At the RPBE on rescaled rev-vdW-DF2 geometries level, subsurface interstitial N under the Si-terminated TaSi2(10-12) surface (the most weakly bound atom of an adsorbed layer of 4.9 N atoms/nm² (5 per cell), with the others left on the surface, most stable site 2.15 to 4.3 Å deep) (remark: the same calculation in rev-vdW-DF2 missed its lab check on pure metals) shows a ΔE relative to on-surface N of 1.88 eV. At the r2SCAN+rVV10 on rescaled rev-vdW-DF2 geometries level, an interstitial N atom just below the stepped (321) surface of molybdenum (N coverage 10.8 atoms/nm² (6 per cell), most weakly bound atom at its most stable site 2.15–4.3 Å below the surface, the rest staying adsorbed) (remark: the same calculation in rev-vdW-DF2 missed its lab check on pure metals; a whole plane shifted sideways, so it may depend on the slab's size) shows a ΔE relative to on-surface N of 1.28 eV.